{"compound": "Pca2_1 Hf0.5Zr0.5O2:Si with 3.12% Si on the cation sublattice and 3.12% uncompensated O vacancies on the O sublattice", "system": "0 GPa, one Zr16Hf15SiO62 quasirandom supercell, spatially uniform +P to −P switching, cross-plane oxygen motion through Pbcm", "method": "DFT-PBEsol", "remark": "not checked against measurements", "energy barrier for polarization reversal [meV per formula unit]": 140.7, "E_reversed − E_initial (dopants fixed in place) [meV per formula unit]": 28.9, "Ps along c (ΔP/2) [μC/cm2]": 68.4}
{"compound": "polar orthorhombic (Pca21) Hf0.5Zr0.5O2 with Cr on 18.8% of the cation sites and compensating vacancies on 4.69% of the O sites", "system": "stress-free, one quasi-random Hf13Zr13Cr6O61 cell, uniform polarization reversal with oxygen crossing the cation planes, through Pbcm", "method": "DFT-PBEsol", "remark": "not checked against measurements; an electronic state is unsure", "energy barrier for polarization reversal [meV per formula unit]": 192.0, "E_reversed − E_initial (dopants fixed in place) [meV per formula unit]": 20.7, "Ps along c (ΔP/2) [μC/cm2]": 80.9}
{"compound": "polar Pca2₁ phase of ZrO2 with 3.12 cat.% Sr and 6.25 cat.% Nb", "system": "zero stress, single Zr29Nb2SrO64 SQS, homogeneous polarization switching via the tetragonal phase", "method": "r2SCAN+rVV10", "remark": "not checked against measurements", "energy barrier for polarization reversal [meV per formula unit]": 35.8, "E_reversed − E_initial (dopants fixed in place) [meV per formula unit]": -5.2, "Ps along c (ΔP/2) [μC/cm2]": 53.6}
{"compound": "beryllium- and zirconium-codoped wurtzite AlN, with 4.17% and 4.17% of cation sites occupied, respectively", "system": "cell relaxed to zero stress, single Al44Be2Zr2N48 SQS, lowest-energy polarization inversion path found with no imposed uniformity, 48 f.u.", "method": "HSE06 on r2SCAN+rVV10 geometries", "remark": "not checked against measurements", "energy barrier for polarization reversal [meV per formula unit]": 79.0}
{"compound": "gallium- and lanthanum-codoped wurtzite AlN, with 12.5% and 12.5% of cation sites occupied, respectively", "system": "cell relaxed to zero stress, single Al36Ga6La6N48 SQS, lowest-energy polarization inversion path found with no imposed uniformity, 48 f.u.", "method": "DFT (LDA)", "remark": "not checked against measurements", "energy barrier for polarization reversal [meV per formula unit]": 52.2}
{"compound": "sodium- and indium-codoped wurtzite ZnO, with 4.17% and 4.17% of cation sites occupied, respectively", "system": "cell relaxed to zero stress, single Zn44Na2In2O48 SQS, lowest-energy polarization inversion path found with no imposed uniformity, 48 f.u.", "method": "r2SCAN+rVV10", "remark": "not checked against measurements", "energy barrier for polarization reversal [meV per formula unit]": 58.5}
{"compound": "polar orthorhombic (Pca21) ZrO2 with Ga on 6.25% of the cation sites and compensating vacancies on 1.56% of the O sites", "system": "(111) film at -1% biaxial strain, one quasi-random Zr30Ga2O63 cell, uniform polarization reversal with the polar and spacer layers swapping roles", "method": "HSE06 on r2SCAN+rVV10 geometries", "remark": "not checked against measurements; the polar phase is strongly distorted", "energy barrier for polarization reversal [meV per formula unit]": 19.6}
{"compound": "polar o-HfO2 with 12.5% of the cations replaced by La and 3.12% of the O sites left vacant as compensation", "system": "(111)-oriented film at 0% epitaxial strain, biaxial, one Hf28La4O62 special quasirandom structure, uniform switching through the Pbcm phase, oxygen ions passing through the cation planes", "method": "DFT-PBEsol", "remark": "not checked against measurements; includes an atom's hop to another site", "energy barrier for polarization reversal [meV per formula unit]": 181.6, "E_reversed − E_initial (dopants fixed in place) [meV per formula unit]": 49.9, "Ps along c (ΔP/2) [μC/cm2]": 74.3}
{"compound": "magnesium- and germanium-codoped wurtzite AlN, with 4.17% and 4.17% of cation sites occupied, respectively", "system": "cell relaxed to zero stress, single Al44Mg2Ge2N48 SQS, lowest-energy polarization inversion path found with no imposed uniformity, 48 f.u.", "method": "DFT (r2SCAN)", "remark": "not checked against measurements", "energy barrier for polarization reversal [meV per formula unit]": 87.6}
{"compound": "polar o-ZrO2 with 3.12% of the cations replaced by Be and 1.56% of the O sites left vacant as compensation", "system": "(111)-oriented film at -2% epitaxial strain, biaxial, one Zr31BeO63 special quasirandom structure, uniform switching through the Pbcm phase, oxygen ions passing through the cation planes", "method": "DFT-PBEsol", "remark": "not checked against measurements", "energy barrier for polarization reversal [meV per formula unit]": 116.5, "E_reversed − E_initial (dopants fixed in place) [meV per formula unit]": 5.8, "Ps along c (ΔP/2) [μC/cm2]": 71.5}
{"compound": "polar Pca2₁ phase of Hf0.5Zr0.5O2 with 3.12 cat.% Ge and 3.12 cat.% Ti", "system": "zero stress, single Hf15Zr15GeTiO64 SQS, homogeneous polarization switching via the tetragonal phase", "method": "r2SCAN+rVV10", "remark": "not checked against measurements", "energy barrier for polarization reversal [meV per formula unit]": 39.4, "E_reversed − E_initial (dopants fixed in place) [meV per formula unit]": 3.4, "Ps along c (ΔP/2) [μC/cm2]": 49.3}
{"compound": "magnesium- and hafnium-codoped wurtzite Al0.75Sc0.25N, with 8.33% and 8.33% of cation sites occupied, respectively", "system": "stress-free, one Al28Sc12Hf4Mg4N48 SQS, homogeneous ferroelectric reversal along the path through the layered-hexagonal nonpolar reference", "method": "DFT (r2SCAN)", "remark": "not checked against measurements", "energy barrier for polarization reversal [meV per formula unit]": 61.1, "E_reversed − E_initial (dopants fixed in place) [meV per formula unit]": 5.9, "Ps along c (ΔP/2) [μC/cm2]": 105.9}
{"compound": "polar orthorhombic (Pca21) HfO2 with Sc on 3.12% of the cation sites and H on 1.56% of the anion sites", "system": "0 GPa, one Hf31ScO63H quasirandom supercell, spatially uniform +P to −P switching, cross-plane oxygen motion through Pbcm", "method": "r2SCAN+rVV10", "remark": "not checked against measurements", "energy barrier for polarization reversal [meV per formula unit]": 162.7, "E_reversed − E_initial (dopants fixed in place) [meV per formula unit]": -0.1, "Ps along c (ΔP/2) [μC/cm2]": 67.4}
{"compound": "ferroelectric orthorhombic (Pca2_1) Hf0.5Zr0.5O2 with 1.56% uncompensated oxygen vacancies (per O site)", "system": "uniform switching with polar-spacer interchange, (111) film, ε_biax = -2%, one quasirandom Hf16Zr16O63 cell", "method": "DFT (LDA)", "remark": "not checked against measurements", "energy barrier for polarization reversal [meV per formula unit]": 45.6, "E_reversed − E_initial (dopants fixed in place) [meV per formula unit]": 9.1, "Ps along c (ΔP/2) [μC/cm2]": 60.8}
{"compound": "polar orthorhombic (Pca21) HfO2 with Ce on 12.5% of the cation sites", "system": "(111) film at -2% biaxial strain, one quasi-random Hf28Ce4O64 cell, uniform polarization reversal with oxygen crossing the cation planes, through Pbcm", "method": "DFT (r2SCAN)", "remark": "not checked against measurements", "energy barrier for polarization reversal [meV per formula unit]": 164.0, "E_reversed − E_initial (dopants fixed in place) [meV per formula unit]": 7.2, "Ps along c (ΔP/2) [μC/cm2]": 71.2}
{"compound": "zinc- and titanium-codoped wurtzite Al0.67Sc0.33N, with 2.08% and 2.08% of cation sites occupied, respectively", "system": "cell relaxed to zero stress, single Al30Sc16TiZnN48 SQS, lowest-energy polarization inversion path found with no imposed uniformity, 48 f.u.", "method": "HSE06 on r2SCAN+rVV10 geometries", "remark": "not checked against measurements", "energy barrier for polarization reversal [meV per formula unit]": 62.2}
{"compound": "Hf0.25Zr0.75O2:Ge (Pca2₁, Ge on 3.12% of cation sites)", "system": "0 GPa, one Zr24Hf7GeO64 quasirandom supercell, spatially uniform +P to −P switching, cross-plane oxygen motion through Pbcm", "method": "r2SCAN+rVV10", "remark": "not checked against measurements", "energy barrier for polarization reversal [meV per formula unit]": 142.3, "E_reversed − E_initial (dopants fixed in place) [meV per formula unit]": -0.1, "Ps along c (ΔP/2) [μC/cm2]": 71.5}
{"compound": "polar orthorhombic (Pca21) ZrO2 with N on 3.12% of the anion sites and H on 3.12% of the anion sites", "system": "stress-free, Zr32O60N2H2 cell, uniform polarization reversal through the tetragonal structure", "method": "DFT-PBEsol", "remark": "not checked against measurements", "energy barrier for polarization reversal [meV per formula unit]": 34.8, "E_reversed − E_initial (dopants fixed in place) [meV per formula unit]": 0.1, "Ps along c (ΔP/2) [μC/cm2]": 51.3}
{"compound": "polar orthorhombic (Pca21) ZrO2 with Zn on 3.12% of the cation sites and compensating vacancies on 1.56% of the O sites", "system": "(111) film at +2% biaxial strain, one quasi-random Zr31ZnO63 cell, uniform polarization reversal with the polar and spacer layers swapping roles", "method": "r2SCAN+rVV10", "remark": "not checked against measurements", "energy barrier for polarization reversal [meV per formula unit]": 25.8, "E_reversed − E_initial (dopants fixed in place) [meV per formula unit]": 11.8, "Ps along c (ΔP/2) [μC/cm2]": 43.4, "spontaneous polarization Ps perpendicular to the film plane [μC/cm2]": 24.7}
{"compound": "Hf0.5Zr0.5O2:Sn (Pca2₁, Sn on 6.25% of cation sites)", "system": "(001)-oriented film at -2% biaxial strain, single Hf15Zr15Sn2O64 special quasirandom structure, lowest unconstrained polarization-switching path found for 32 formula units", "method": "DFT (LDA)", "remark": "not checked against measurements; the path passes a structure below both polar states", "energy barrier for polarization reversal [meV per formula unit]": 32.4}
{"compound": "gallium- and yttrium-codoped wurtzite AlN, with 16.7% and 16.7% of cation sites occupied, respectively", "system": "stress-free, one Al32Ga8Y8N48 SQS, homogeneous ferroelectric reversal along the path through the layered-hexagonal nonpolar reference", "method": "r2SCAN+rVV10", "remark": "not checked against measurements", "energy barrier for polarization reversal [meV per formula unit]": 261.8, "E_reversed − E_initial (dopants fixed in place) [meV per formula unit]": 1.7}
{"compound": "polar o-Hf0.5Zr0.5O2 with 6.25% of the cations replaced by Mg and 3.12% of the O sites left vacant as compensation", "system": "(111)-oriented film at 0% epitaxial strain, biaxial, one Hf15Zr15Mg2O62 special quasirandom structure, uniform switching through the Pbcm phase, oxygen ions passing through the cation planes", "method": "HSE06 on r2SCAN+rVV10 geometries", "remark": "not checked against measurements", "energy barrier for polarization reversal [meV per formula unit]": 183.2}
{"compound": "polar o-HfO2 with 6.25% of the cations replaced by Nd and 1.56% of the O sites left vacant as compensation", "system": "uniform switching through the tetragonal structure, (001) film, ε_biax = 0%, one quasirandom Hf30Nd2O63 cell", "method": "DFT (LDA)", "remark": "not checked against measurements; the tetragonal structure is distorted", "energy barrier for polarization reversal [meV per formula unit]": 64.8, "E_reversed − E_initial (dopants fixed in place) [meV per formula unit]": 32.1, "Ps along c (ΔP/2) [μC/cm2]": 50.8}
{"compound": "wurtzite GaN with Zn on 8.33% of the cation sites and Si on 8.33% of the cation sites", "system": "(0001) film at 0% biaxial strain, one quasi-random Ga40Zn4Si4N48 cell, lowest unconstrained path found for polarization reversal in 48 formula units", "method": "DFT-PBEsol", "remark": "not checked against measurements", "energy barrier for polarization reversal [meV per formula unit]": 102.7}
{"compound": "ZrO2:Ce (Pca2₁, Ce on 12.5% of cation sites)", "system": "(111)-oriented film at -2% epitaxial strain, biaxial, one Zr28Ce4O64 special quasirandom structure, uniform switching through the Pbcm phase, oxygen ions passing through the cation planes", "method": "DFT (LDA)", "remark": "not checked against measurements", "energy barrier for polarization reversal [meV per formula unit]": 124.1, "E_reversed − E_initial (dopants fixed in place) [meV per formula unit]": 7.5, "Ps along c (ΔP/2) [μC/cm2]": 71.4}
{"compound": "wurtzite GaN with 8.33% In on the cation sublattice", "system": "(0001) thin film, in-plane biaxial strain +3%, one Ga44In4N48 quasirandom supercell, homogeneous ferroelectric switching along the path through the planar h-BN-like configuration", "method": "r2SCAN+rVV10", "remark": "not checked against measurements", "energy barrier for polarization reversal [meV per formula unit]": 425.3, "E_reversed − E_initial (dopants fixed in place) [meV per formula unit]": 0.0, "Ps along c (ΔP/2) [μC/cm2]": 120.5}
{"compound": "polar orthorhombic (Pca21) ZrO2 with Ti on 12.5% of the cation sites", "system": "(111) film at +2% biaxial strain, one quasi-random Zr28Ti4O64 cell, uniform polarization reversal through the tetragonal structure", "method": "HSE06 on r2SCAN+rVV10 geometries", "remark": "not checked against measurements; the polar phase is strongly distorted", "energy barrier for polarization reversal [meV per formula unit]": 34.6}
{"compound": "polar Pca2₁ phase of HfO2 with 6.25 cat.% La and 6.25 cat.% Ta", "system": "(001)-oriented film at -2% epitaxial strain, biaxial, one Hf28La2Ta2O64 special quasirandom structure, uniform switching through the Pbcm phase, oxygen ions passing through the cation planes", "method": "r2SCAN+rVV10", "remark": "not checked against measurements", "energy barrier for polarization reversal [meV per formula unit]": 135.3, "E_reversed − E_initial (dopants fixed in place) [meV per formula unit]": 0.5, "Ps along c (ΔP/2) [μC/cm2]": 67.6}
{"compound": "polar Pca2₁ phase of Hf0.5Zr0.5O2 with 6.25 cat.% Zn and 6.25 cat.% W", "system": "no applied stress, Hf14Zr14Zn2W2O64 quasirandom supercell (one configuration), homogeneous reversal via polar-spacer layer interchange", "method": "HSE06 on r2SCAN+rVV10 geometries", "remark": "not checked against measurements; may be too low, as this method's own top may lie elsewhere; another path to the same state is lower", "energy barrier for polarization reversal [meV per formula unit]": 29.3}
{"compound": "calcium- and titanium-codoped wurtzite AlN, with 16.7% and 16.7% of cation sites occupied, respectively", "system": "(0001) thin film, in-plane biaxial strain -3%, one Al32Ca8Ti8N48 quasirandom supercell, homogeneous ferroelectric switching along the path through the planar h-BN-like configuration", "method": "DFT (r2SCAN)", "remark": "not checked against measurements", "energy barrier for polarization reversal [meV per formula unit]": 552.3, "E_reversed − E_initial (dopants fixed in place) [meV per formula unit]": -5.6, "Ps along c (ΔP/2) [μC/cm2]": 133.7}
{"compound": "beryllium- and silicon-codoped wurtzite AlN, with 4.17% and 4.17% of cation sites occupied, respectively", "system": "stress-free, one Al44Be2Si2N48 SQS, homogeneous ferroelectric reversal along the path through the layered-hexagonal nonpolar reference", "method": "DFT (LDA)", "remark": "not checked against measurements", "energy barrier for polarization reversal [meV per formula unit]": 205.7, "E_reversed − E_initial (dopants fixed in place) [meV per formula unit]": -0.8, "Ps along c (ΔP/2) [μC/cm2]": 137.7}
{"compound": "polar Pca2₁ phase of ZrO2 with 6.25 cat.% Ge and 6.25 cat.% Sn", "system": "no applied stress, Zr28Ge2Sn2O64 quasirandom supercell (one configuration), homogeneous reversal via polar-spacer layer interchange", "method": "HSE06 on r2SCAN+rVV10 geometries", "remark": "not checked against measurements", "energy barrier for polarization reversal [meV per formula unit]": 8.0}